Relaxed structures from a DFT study of La substituting for Hf at the (-111) twin boundary in monoclinic HfO2

They can include metastable forms and reference structures, such as a clean host or a free molecule. Learned potentials proposed many of the starting structures, and made any amorphous part.

A periodic cell (120 Hf and 240 O atoms), relaxed in r2SCAN:
360
Lattice="10.2331 -6.5272 0 9.9524 6.5272 0 3.0351 1.2752 31.4417" pbc="T T T"
O 1.634 0.694 0.041
O 8.401 0.708 0.031
O 15.115 0.71 0.008
O 10.026 -2.747 0.268
O 13.132 3.741 0.328
O 6.509 3.792 0.254
O 13.001 -0.597 0.439
Hf 9.947 -4.953 0.528
Hf 6.447 1.562 0.533
Hf 13.179 1.577 0.533
O 9.477 5.936 0.473
O 6.319 -0.542 0.58
Hf 15.005 -1.405 0.73
Hf 8.28 -1.386 0.77
Hf 11.488 5.128 0.754
Hf 5.072 -2.109 1.012
Hf 11.795 -2.082 1.143
Hf 8.278 4.447 1.145
O 13.714 -2.956 1.222
Hf 3.263 1.523 1.244
Hf 9.998 1.531 1.244
O 10.197 3.568 1.236
O 7.011 -2.959 1.26
Hf 16.726 1.532 1.256
O 3.487 -0.634 1.553
O 10.214 -0.628 1.582
O 16.929 -0.63 1.583
O 11.517 -4.102 1.834
O 8.003 2.423 1.833
O 14.749 2.424 1.81
O 5.219 1.641 2.145
O 11.956 1.585 2.149
O 8.739 -4.928 2.153
O 8.026 -0.944 2.816
O 14.729 -0.945 2.784
O 11.233 5.582 2.791
O 5.23 -1.781 3.169
O 11.959 -1.776 3.178
O 8.45 4.751 3.179
O 3.032 1.314 3.41
O 9.761 1.323 3.415
O 16.488 1.324 3.419
Hf 3.239 -0.874 3.683
Hf 9.945 -0.865 3.718
Hf 16.671 -0.862 3.708
O 9.79 -2.908 3.825
O 6.28 3.627 3.832
O 13.002 3.619 3.818
Hf 11.737 -3.826 3.978
Hf 8.227 2.702 3.979
Hf 14.962 2.727 3.959
Hf 8.493 -4.464 4.149
Hf 4.985 2.064 4.145
Hf 11.718 2.062 4.145
O 10.442 -5.352 4.327
O 6.93 1.174 4.314
O 13.664 1.181 4.308
Hf 6.735 -0.865 4.394
Hf 13.477 -0.847 4.401
Hf 9.981 5.669 4.404
O 13.706 -3.05 4.712
O 6.983 -3.048 4.714
O 10.201 3.478 4.714
O 4.753 0.041 4.911
O 11.487 0.04 4.919
O 18.213 0.038 4.914
O 8.673 -0.757 5.306
O 15.397 -0.75 5.296
O 11.906 5.767 5.29
O 11.528 -3.363 5.968
O 8.023 3.156 5.969
O 14.752 3.161 5.96
O 8.724 -4.187 6.337
O 5.22 2.342 6.338
O 11.949 2.339 6.335
O 6.496 -1.082 6.549
O 9.727 5.445 6.549
O 13.23 -1.081 6.552
Hf 6.737 -3.274 6.857
Hf 13.468 -3.273 6.859
Hf 9.964 3.251 6.859
O 3.044 1.219 6.973
O 9.774 1.217 6.98
O 16.502 1.218 6.978
Hf 4.992 0.327 7.104
Hf 11.72 0.326 7.11
Hf 18.45 0.326 7.106
Hf 1.75 -0.337 7.291
Hf 8.473 -0.336 7.3
Hf 15.203 -0.334 7.302
O 3.695 -1.226 7.433
O 10.423 -1.227 7.438
O 17.151 -1.227 7.429
Hf 10.232 -3.262 7.548
Hf 6.727 3.265 7.548
Hf 13.458 3.265 7.543
O 10.471 -5.456 7.854
O 6.966 1.072 7.856
O 13.694 1.073 7.857
O 8.245 -2.35 8.072
O 14.975 -2.348 8.073
O 11.471 4.177 8.07
O 12.172 -3.172 8.441
O 8.667 3.358 8.441
O 15.395 3.357 8.438
O 4.794 0.746 9.109
O 11.523 0.746 9.112
O 18.252 0.743 9.11
O 1.982 -0.047 9.493
O 8.709 -0.046 9.498
O 15.438 -0.046 9.495
O 9.992 -3.488 9.694
O 6.487 3.039 9.695
O 13.216 3.039 9.693
Hf 6.717 0.847 10.006
Hf 13.445 0.848 10.007
Hf 20.175 0.846 10.004
O 6.531 -1.186 10.086
O 13.26 -1.185 10.087
O 9.756 5.341 10.088
Hf 8.478 -2.072 10.261
Hf 15.206 -2.072 10.262
Hf 11.702 4.455 10.259
Hf 11.964 -2.714 10.431
Hf 8.46 3.813 10.431
Hf 15.188 3.813 10.429
O 13.914 -3.632 10.584
O 10.409 2.896 10.583
O 17.137 2.895 10.582
Hf 3.522 0.855 10.701
Hf 10.25 0.856 10.704
Hf 16.981 0.855 10.703
O 10.431 -1.331 10.991
O 17.159 -1.331 10.991
O 13.655 5.196 10.99
O 11.742 -4.759 11.23
O 8.237 1.769 11.232
O 14.966 1.768 11.231
O 5.458 0.935 11.616
O 12.187 0.936 11.617
O 18.916 0.937 11.615
O 8.232 -1.622 12.261
O 14.961 -1.62 12.262
O 11.457 4.906 12.261
O 12.18 -2.434 12.577
O 8.675 4.093 12.577
O 15.403 4.093 12.576
O 3.254 0.621 12.827
O 9.982 0.62 12.828
O 16.712 0.621 12.827
O 9.979 -3.583 13.177
Hf 10.195 -1.54 13.162
Hf 16.924 -1.54 13.162
O 6.474 2.944 13.176
O 13.203 2.944 13.177
Hf 13.419 4.987 13.161
Hf 11.9 -4.454 13.27
Hf 8.395 2.074 13.271
Hf 15.124 2.074 13.27
Hf 5.183 1.386 13.675
Hf 11.912 1.386 13.676
Hf 18.641 1.386 13.675
Hf 7.016 -1.582 13.887
Hf 13.745 -1.582 13.887
O 7.19 0.579 13.941
O 13.919 0.58 13.942
O 20.648 0.579 13.94
Hf 10.241 4.945 13.886
O 13.672 -3.792 14.144
O 10.168 2.735 14.144
O 16.896 2.735 14.144
O 5.082 -0.704 14.369
O 11.811 -0.704 14.37
O 18.539 -0.704 14.369
O 8.925 -1.33 14.729
O 15.653 -1.33 14.729
O 12.149 5.197 14.728
O 5.329 2.226 15.536
O 12.058 2.227 15.536
O 18.786 2.226 15.536
O 11.588 -3.291 15.768
O 8.084 3.236 15.767
O 14.813 3.237 15.768
O 6.96 -1.94 16.076
O 13.688 -1.94 16.077
O 10.184 4.587 16.076
O 3.532 0.356 16.209
O 10.261 0.356 16.208
O 16.99 0.356 16.209
Hf 13.613 -4.098 16.362
Hf 10.11 2.429 16.361
Hf 16.838 2.429 16.362
Hf 5.004 -1.136 16.528
Hf 11.733 -1.136 16.529
Hf 18.461 -1.136 16.527
Hf 8.431 -0.545 16.739
Hf 15.159 -0.544 16.739
Hf 11.655 5.983 16.739
O 6.441 0.317 16.935
O 13.169 0.317 16.935
O 19.898 0.317 16.934
Hf 10.151 -4.142 17.023
Hf 6.646 2.385 17.022
Hf 13.375 2.385 17.023
O 9.871 -1.957 17.324
O 16.599 -1.957 17.324
O 13.095 4.57 17.324
O 12.065 -5.032 17.565
O 8.56 1.495 17.564
O 15.289 1.495 17.565
O 4.609 2.528 17.959
O 11.338 2.528 17.959
O 18.066 2.527 17.959
O 12.071 -1.702 18.504
O 8.567 4.825 18.503
O 15.295 4.825 18.504
O 8.138 -0.853 18.882
O 14.866 -0.853 18.881
O 11.362 5.675 18.882
O 10.336 -3.935 19.185
O 6.831 2.592 19.184
O 13.56 2.591 19.184
Hf 10.111 -1.748 19.457
Hf 16.839 -1.748 19.455
O 3.587 0.3 19.518
O 10.317 0.3 19.515
O 17.045 0.3 19.518
Hf 13.335 4.779 19.456
Hf 11.852 -5.349 19.704
Hf 8.347 1.178 19.702
Hf 15.076 1.177 19.704
Hf 4.856 1.86 19.894
Hf 11.585 1.859 19.894
Hf 18.313 1.86 19.895
O 13.129 -3.801 20.099
Hf 6.616 -1.764 20.113
Hf 13.343 -1.763 20.113
O 9.626 2.726 20.099
O 16.354 2.726 20.099
Hf 9.839 4.763 20.112
O 6.376 0.42 20.432
O 13.107 0.419 20.433
O 19.835 0.42 20.432
O 8.595 -2.647 20.668
O 15.323 -2.646 20.665
O 11.82 3.88 20.666
O 11.405 -1.821 21.025
O 7.901 4.705 21.023
O 14.629 4.705 21.024
O 8.563 0.694 21.689
O 15.29 0.696 21.692
O 11.785 7.224 21.694
O 4.627 1.556 22.067
O 11.361 1.554 22.065
O 18.088 1.553 22.068
O 6.85 -1.55 22.28
O 13.579 -1.549 22.279
O 10.075 4.978 22.278
Hf 6.615 0.638 22.582
Hf 13.343 0.638 22.584
Hf 20.071 0.639 22.582
O 10.313 -3.845 22.664
O 6.808 2.68 22.663
O 13.539 2.681 22.666
Hf 8.36 -2.955 22.849
Hf 15.085 -2.954 22.844
Hf 11.583 3.573 22.845
Hf 11.609 -2.301 23.014
Hf 8.107 4.223 23.009
Hf 14.834 4.226 23.011
O 9.655 -1.411 23.198
O 16.386 -1.412 23.195
O 12.878 5.118 23.198
Hf 3.118 0.635 23.282
Hf 9.85 0.631 23.277
Hf 16.578 0.629 23.278
O 13.115 -3.705 23.586
O 9.616 2.819 23.581
O 16.346 2.818 23.582
O 5.101 -0.282 23.794
O 11.836 -0.285 23.798
O 18.564 -0.287 23.797
O 7.904 0.578 24.165
O 14.632 0.572 24.174
O 21.354 0.583 24.175
O 15.287 -3.435 24.833
O 11.789 3.084 24.834
O 18.525 3.09 24.843
O 11.371 -2.608 25.2
O 7.874 3.911 25.191
O 14.598 3.912 25.192
O 10.09 0.846 25.429
O 16.818 0.846 25.429
O 3.35 0.857 25.44
Hf 13.349 -3.491 25.749
O 6.839 -1.461 25.745
Hf 9.852 3.031 25.745
Hf 16.576 3.032 25.74
O 13.567 -1.457 25.772
O 10.069 5.074 25.753
Hf 11.607 -0.592 25.974
Hf 18.339 -0.593 25.962
Hf 14.834 5.935 25.964
Hf 8.121 0.081 26.153
Hf 14.85 0.089 26.16
Hf 11.334 6.624 26.161
O 6.149 0.967 26.332
Hf 9.847 -3.488 26.423
O 12.881 0.967 26.352
O 19.597 0.973 26.373
Hf 6.357 3.007 26.388
Hf 13.085 3.014 26.396
O 9.638 -1.323 26.694
O 16.365 -1.333 26.668
O 12.857 5.204 26.667
O 11.81 -4.379 27.005
O 8.333 2.113 26.973
O 15.062 2.118 26.978
O 14.631 -3.557 27.352
O 11.13 2.976 27.354
O 17.845 2.971 27.355
O 11.847 -1.258 27.916
O 18.596 -1.29 27.889
O 15.084 5.276 27.898
O 7.892 -0.25 28.264
O 14.646 -0.236 28.307
O 11.137 6.296 28.292
O 6.602 3.211 28.524
O 13.345 3.225 28.53
O 10.032 -3.28 28.607
Hf 16.551 -1.172 28.826
O 16.764 0.904 28.844
Hf 13.05 5.414 28.82
Hf 9.812 -1.085 28.881
O 3.287 0.958 28.919
O 10.03 0.953 28.916
Hf 8.042 1.801 29.11
Hf 14.774 1.818 29.119
Hf 21.496 1.819 29.128
Hf 18.171 2.244 29.281
Hf 4.732 2.402 29.325
Hf 11.484 2.409 29.328
Hf 13.091 -1.162 29.499
Hf 9.599 5.33 29.484
Hf 16.292 5.396 29.531
O 6.207 0.921 29.645
O 12.958 0.923 29.631
O 19.681 0.874 29.65
O 13.014 -3.314 29.773
O 9.52 3.194 29.777
O 16.348 3.218 29.776
O 15.124 -2 30.082
O 11.622 4.539 30.068
O 17.874 -0.962 30.302
O 11.162 -0.931 30.337
O 14.357 5.591 30.31
O 8.368 -1.508 30.384
O 7.572 2.57 31.119
O 14.317 2.609 31.103
O 21.023 2.588 31.127

A periodic cell (119 Hf, 1 La and 240 O atoms, charge -1), relaxed in r2SCAN:
360
Lattice="10.2331 -6.5272 0 9.9524 6.5272 0 3.0351 1.2752 31.4417" pbc="T T T"
O 1.633 0.676 0.041
O 8.362 0.675 0.04
O 15.09 0.675 0.041
O 9.997 -2.764 0.269
O 6.491 3.763 0.268
O 13.22 3.763 0.269
Hf 9.933 -4.972 0.521
O 6.252 -0.606 0.454
O 12.98 -0.606 0.454
Hf 6.429 1.555 0.521
Hf 13.157 1.554 0.521
O 9.476 5.921 0.454
Hf 8.265 -1.411 0.732
Hf 14.993 -1.411 0.731
Hf 11.488 5.116 0.732
Hf 5.051 -2.101 1.124
Hf 11.779 -2.101 1.124
Hf 8.274 4.426 1.123
O 6.975 -2.968 1.239
O 13.703 -2.968 1.238
Hf 3.249 1.517 1.243
Hf 9.978 1.517 1.242
Hf 16.706 1.517 1.243
O 10.198 3.56 1.239
O 3.466 -0.644 1.571
O 10.194 -0.643 1.571
O 16.923 -0.644 1.57
O 11.5 -4.117 1.823
O 7.995 2.41 1.822
O 14.724 2.41 1.823
O 8.719 -4.938 2.143
O 5.215 1.589 2.143
O 11.943 1.589 2.143
O 7.988 -0.944 2.781
O 14.716 -0.944 2.78
O 11.212 5.583 2.781
O 5.211 -1.786 3.164
O 11.939 -1.786 3.163
O 8.435 4.741 3.163
O 3.015 1.313 3.41
O 9.744 1.313 3.41
O 16.472 1.313 3.41
Hf 3.2 -0.873 3.697
Hf 9.928 -0.873 3.697
Hf 16.656 -0.873 3.695
O 9.766 -2.913 3.802
O 6.261 3.614 3.802
O 12.99 3.614 3.802
Hf 11.718 -3.828 3.968
Hf 8.214 2.699 3.968
Hf 14.942 2.699 3.969
Hf 8.473 -4.469 4.139
Hf 4.969 2.058 4.139
Hf 11.697 2.058 4.14
O 10.424 -5.355 4.318
O 6.919 1.172 4.318
O 13.647 1.172 4.318
Hf 6.73 -0.861 4.392
Hf 13.458 -0.861 4.391
Hf 9.954 5.665 4.391
O 6.962 -3.051 4.697
O 13.69 -3.051 4.696
O 10.186 3.476 4.696
O 4.74 0.031 4.896
O 11.468 0.031 4.896
O 18.197 0.031 4.895
O 8.656 -0.767 5.284
O 15.384 -0.766 5.282
O 11.879 5.76 5.284
O 11.508 -3.35 5.947
O 8.005 3.175 5.947
O 14.732 3.176 5.948
O 8.708 -4.185 6.316
O 5.204 2.342 6.316
O 11.932 2.342 6.317
O 6.483 -1.08 6.537
O 13.211 -1.078 6.536
O 9.708 5.448 6.537
Hf 6.722 -3.27 6.849
Hf 13.449 -3.271 6.847
Hf 9.947 3.256 6.848
O 3.025 1.22 6.938
O 9.754 1.219 6.942
O 16.483 1.22 6.94
Hf 4.976 0.331 7.096
Hf 11.704 0.331 7.096
Hf 18.434 0.33 7.095
Hf 1.729 -0.33 7.289
Hf 8.456 -0.33 7.29
Hf 15.185 -0.328 7.286
O 3.68 -1.22 7.422
O 10.408 -1.221 7.423
O 17.137 -1.22 7.42
Hf 10.213 -3.257 7.534
Hf 6.71 3.271 7.532
Hf 13.438 3.271 7.535
O 10.457 -5.446 7.83
O 6.949 1.08 7.83
O 13.678 1.082 7.83
O 8.232 -2.347 8.048
O 14.96 -2.344 8.043
O 11.458 4.182 8.048
O 12.155 -3.175 8.419
O 8.652 3.353 8.419
O 15.379 3.355 8.421
O 4.772 0.772 9.082
O 11.505 0.77 9.085
O 18.238 0.771 9.081
O 1.969 -0.03 9.471
O 8.692 -0.034 9.467
O 15.423 -0.031 9.462
O 9.977 -3.475 9.673
O 6.471 3.049 9.669
O 13.202 3.052 9.674
O 6.515 -1.174 10.047
O 13.24 -1.172 10.036
Hf 6.701 0.864 9.989
Hf 13.429 0.861 9.989
Hf 20.162 0.861 9.989
O 9.745 5.353 10.043
Hf 15.194 -2.056 10.238
Hf 8.46 -2.059 10.251
Hf 11.689 4.471 10.25
Hf 11.942 -2.691 10.412
Hf 8.447 3.827 10.416
Hf 15.171 3.831 10.417
O 13.898 -3.608 10.568
O 10.403 2.91 10.561
O 17.123 2.908 10.561
Hf 3.508 0.875 10.692
Hf 10.227 0.871 10.684
Hf 16.963 0.868 10.681
O 17.161 -1.312 10.94
O 10.408 -1.309 10.958
O 13.642 5.215 10.964
O 11.731 -4.737 11.211
O 8.226 1.785 11.2
O 14.952 1.781 11.205
O 5.436 0.939 11.575
O 12.175 0.943 11.591
O 18.904 0.938 11.582
O 8.212 -1.61 12.237
O 14.962 -1.533 12.198
O 11.441 4.937 12.232
O 12.136 -2.389 12.541
O 8.677 4.112 12.542
O 15.391 4.118 12.546
O 3.229 0.628 12.816
O 9.956 0.645 12.791
O 16.71 0.642 12.796
O 9.957 -3.569 13.128
Hf 16.913 -1.518 13.131
O 6.473 2.969 13.098
O 13.192 2.971 13.146
Hf 11.903 -4.41 13.249
Hf 10.167 -1.52 13.152
Hf 15.112 2.096 13.249
Hf 13.409 5.018 13.155
Hf 8.386 2.096 13.261
Hf 5.185 1.427 13.649
Hf 18.637 1.404 13.648
Hf 11.889 1.423 13.65
Hf 13.72 -1.526 13.821
O 7.189 0.575 13.849
Hf 6.992 -1.559 13.873
O 13.918 0.623 13.941
O 20.643 0.608 13.908
Hf 10.234 4.965 13.865
O 13.739 -3.705 13.972
O 10.181 2.755 14.104
O 16.875 2.751 14.114
O 18.529 -0.699 14.342
O 11.768 -0.637 14.313
O 5.065 -0.697 14.366
O 8.898 -1.316 14.714
O 15.66 -1.346 14.685
O 12.123 5.182 14.707
O 5.487 2.141 15.481
O 12.043 2.212 15.534
O 18.74 2.217 15.51
O 11.392 -3.184 15.696
O 8.108 3.181 15.724
O 14.796 3.214 15.762
O 13.608 -1.707 15.915
O 6.956 -1.965 16.059
O 10.161 4.565 16.055
O 10.213 0.359 16.169
O 16.949 0.352 16.164
O 3.506 0.18 16.302
Hf 16.809 2.42 16.336
Hf 10.099 2.426 16.351
La 13.578 -4.02 16.462
Hf 4.982 -1.182 16.543
Hf 18.432 -1.152 16.49
Hf 11.672 -1.087 16.497
Hf 8.407 -0.571 16.744
Hf 15.14 -0.531 16.717
Hf 11.624 5.916 16.773
O 19.804 0.284 16.884
Hf 10.089 -4.153 17.003
O 6.458 0.266 16.965
Hf 6.696 2.33 17.036
Hf 13.352 2.368 17.036
O 13.103 0.339 17.058
O 16.589 -1.967 17.29
O 9.836 -1.95 17.349
O 13.067 4.485 17.367
O 11.874 -5.16 17.6
O 8.579 1.469 17.589
O 15.278 1.479 17.563
O 18.038 2.509 17.948
O 11.306 2.513 17.971
O 4.872 2.498 18.093
O 12.082 -1.789 18.458
O 8.564 4.778 18.488
O 15.289 4.789 18.522
O 8.132 -0.879 18.912
O 14.862 -0.9 18.861
O 11.349 5.622 18.91
O 10.302 -3.951 19.199
O 13.559 2.556 19.208
O 6.956 2.586 19.293
Hf 16.835 -1.808 19.436
Hf 10.102 -1.789 19.455
O 3.579 0.271 19.533
O 10.344 0.257 19.517
O 17.04 0.259 19.505
Hf 13.33 4.749 19.473
Hf 11.829 -5.383 19.701
Hf 8.37 1.144 19.727
Hf 15.073 1.135 19.694
Hf 4.894 1.809 19.944
Hf 11.597 1.825 19.889
Hf 18.298 1.825 19.886
O 13.138 -3.841 20.046
Hf 6.614 -1.798 20.121
Hf 13.339 -1.806 20.091
O 9.654 2.685 20.145
O 16.347 2.686 20.106
Hf 9.823 4.719 20.106
O 13.114 0.372 20.435
O 19.83 0.391 20.436
O 6.384 0.373 20.466
O 8.585 -2.679 20.679
O 15.32 -2.677 20.688
O 11.831 3.846 20.687
O 11.415 -1.868 21.017
O 7.895 4.699 21.028
O 14.632 4.675 21.042
O 8.571 0.656 21.716
O 15.295 0.662 21.692
O 11.784 7.201 21.705
O 4.636 1.525 22.113
O 11.373 1.513 22.075
O 18.089 1.523 22.068
O 6.855 -1.582 22.299
O 13.577 -1.584 22.282
O 10.076 4.949 22.283
Hf 6.623 0.604 22.604
Hf 13.349 0.602 22.577
Hf 20.072 0.607 22.578
O 10.316 -3.878 22.673
O 6.816 2.649 22.672
O 13.544 2.645 22.679
Hf 8.362 -2.986 22.846
Hf 11.585 3.541 22.839
Hf 15.087 -2.977 22.852
Hf 11.614 -2.333 23.008
Hf 8.108 4.196 23.002
Hf 14.837 4.19 23.018
O 9.663 -1.442 23.202
O 16.389 -1.441 23.211
O 12.881 5.084 23.209
Hf 3.117 0.598 23.286
Hf 9.863 0.602 23.285
Hf 16.581 0.601 23.275
O 13.118 -3.734 23.593
O 9.62 2.789 23.584
O 16.347 2.785 23.59
O 5.111 -0.323 23.812
O 11.842 -0.32 23.803
O 18.566 -0.314 23.8
O 7.912 0.55 24.188
O 14.636 0.542 24.173
O 21.357 0.548 24.18
O 15.296 -3.464 24.846
O 11.791 3.062 24.841
O 18.521 3.064 24.842
O 11.379 -2.64 25.202
O 7.877 3.886 25.199
O 14.606 3.884 25.205
O 3.362 0.824 25.437
O 10.098 0.823 25.439
O 16.822 0.823 25.433
Hf 13.357 -3.52 25.748
Hf 9.854 3.007 25.743
Hf 16.583 3.005 25.748
O 6.847 -1.484 25.77
O 13.576 -1.484 25.766
O 10.07 5.043 25.766
Hf 11.615 -0.619 25.964
Hf 18.341 -0.618 25.959
Hf 14.838 5.909 25.966
Hf 8.125 0.063 26.163
Hf 14.853 0.064 26.153
Hf 11.345 6.591 26.157
Hf 9.863 -3.537 26.403
O 6.153 0.942 26.356
O 12.884 0.941 26.35
O 19.609 0.941 26.353
Hf 6.36 2.991 26.402
Hf 13.085 2.99 26.401
O 9.64 -1.351 26.68
O 16.369 -1.35 26.676
O 12.864 5.177 26.678
O 11.837 -4.433 26.984
O 8.334 2.094 26.984
O 15.063 2.092 26.983
O 14.633 -3.576 27.361
O 17.857 2.95 27.361
O 11.127 2.951 27.359
O 11.864 -1.29 27.902
O 18.591 -1.288 27.9
O 15.087 5.237 27.903
O 7.915 -0.255 28.303
O 14.644 -0.255 28.298
O 11.138 6.272 28.3
O 10.105 -3.327 28.539
O 6.601 3.2 28.538
O 13.329 3.2 28.537
Hf 9.828 -1.145 28.838
Hf 16.556 -1.144 28.834
Hf 13.051 5.383 28.836
O 3.308 0.924 28.919
O 10.037 0.924 28.919
O 16.765 0.924 28.919
Hf 8.045 1.787 29.118
Hf 14.774 1.786 29.116
Hf 21.502 1.786 29.118
Hf 4.743 2.377 29.326
Hf 11.472 2.376 29.325
Hf 18.2 2.376 29.327
Hf 13.094 -1.187 29.493
Hf 9.587 5.34 29.492
Hf 16.316 5.34 29.495
O 12.944 0.886 29.65
O 6.214 0.887 29.651
O 19.672 0.886 29.651
O 13.024 -3.344 29.778
O 9.52 3.183 29.777
O 16.248 3.183 29.777
O 8.394 -1.985 30.11
O 15.122 -1.984 30.107
O 11.617 4.542 30.108
O 11.147 -0.982 30.319
O 17.874 -0.983 30.317
O 14.369 5.545 30.319
O 7.553 2.582 31.12
O 14.281 2.582 31.12
O 21.01 2.582 31.12
